With PBEsol, we obtain for ordered Ge$_{0.25}$Si$_{0.75}$O$_2$ [Cmmm, No. 65] a CBM effective mass of 0.43 m0. With GLLB-SC, we obtain for SiC$_3$ [Imm2, No. 44] (uniaxial strain ∥ [100]: +1%) a CBM effective mass of 0.57 m0. Calculations on GaNbO$_4$ [I-4m2, No. 119] with r2SCAN+rVV10 (remark: doubtful) yield a CBM effective mass of 0.57 m0. Calculations on CsRbCd$_2$F$_6$ [Fm-3m, No. 225] (uniaxial strain ∥ [111]: -1%) with PW91 yield a CBM effective mass of 0.41 m0. With RPBE, we obtain for BaSrHfZrO6 [P2/m] (at 2 GPa) (remark: doubtful: the result may have an error that comes from the set-up or the analysis) a CBM effective mass of 0.51 m0. With PBE, we obtain for PbSrSn$_2$O$_6$ [Fm-3m, No. 225] a CBM effective mass of 0.21 m0. With PBE, we obtain for Mg$_2$TiGeO$_6$ [R3, No. 146] a CBM effective mass of 1.36 m0. Calculations on W2MoS6 [Cm] with PBE+D3(BJ) (remark: doubtful: the k-points may have missed a band edge, or a crossing of bands) yield a CBM effective mass of 0.58 m0.